Calculated properties

Task: estimate the r²SCAN, with a whole hole result for FeOCl-type titanium nitride bromide (element: N, hole: whole).
Answer: first inflection point of the N K-edge with a full core hole 396.7 eV, position of the lowest-energy peak in the nitrogen K-edge X-ray absorption spectrum calculated with a full 1s core hole 397.4 eV, absorption cross-section at the first N K-edge peak with a full core hole 1.733 Mb and photon energy of the most intense N 1s NEXAFS resonance with a full core hole 397.4 eV

Q: What does r²SCAN, with a whole hole give for CsNO3 in Pmmn (element: N, hole: whole)?
A: The first inflection point of the N K-edge with a full core hole is 404.4 eV, the position of the lowest-energy peak in the nitrogen K-edge X-ray absorption spectrum calculated with a full 1s core hole is 404.7 eV, the absorption cross-section at the first N K-edge peak with a full core hole is 6.420 Mb and the photon energy of the most intense N 1s NEXAFS resonance with a full core hole is 404.7 eV.

Task: estimate the r²SCAN, with a whole hole result for zinc cyanamide in I-42d (element: N, hole: whole).
Answer: first inflection point of the N K-edge with a full core hole 400.1 eV, position of the lowest-energy peak in the nitrogen K-edge X-ray absorption spectrum calculated with a full 1s core hole 400.6 eV, absorption cross-section at the first N K-edge peak with a full core hole 2.235 Mb and photon energy of the most intense N 1s NEXAFS resonance with a full core hole 400.6 eV